| Crystal | System | Functional | Remark | Result |
|---|---|---|---|---|
| Ir solute atom at the [1-10]-axis Σ3 symmetric tilt CSL boundary on the (111) plane of bcc Mo | area per solute atom of 0.69 nm² | r2SCAN | not checked against measurements | surface binding energy of the solute relative to a substitutional site in bulk Mo, negative for binding, at the most stable site on either fracture surface -0.92 eV |
| argon at the coincidence-lattice interface between Mo(110) and bcc Ta(110) | A = 0.63 nm² per solute, coincidence lattice of 9:8 surface meshes, azimuthal rotation 19.5°, Ta strained by 1.1% and 1.1% | r2SCAN | not checked against measurements; an idealized interface, with no sites tried inside the Ta; an atom of the conductor has entered the other material | fracture-surface segregation energy of a solute in Mo, from a bulk substitutional site to the Mo fracture surface, negative if bound -9.65 eV |
| Sn solute at the CSL-matched Mo(110)‖Ti(0001) interface | A = 1.05 nm² per solute, coincidence lattice of 15:14 surface meshes, azimuthal rotation 0.4°, Ti strained by 1.4% and -0.6% | r2SCAN | not checked against measurements; an idealized interface, with no sites tried inside the Ti; the partner has distorted; a lower, rearranged form isn't counted; the host has moments that may be an artifact | impurity segregation energy at the cleaved Ti surface with respect to a substitutional site in the Mo bulk (negative values favour segregation) -1.63 eV |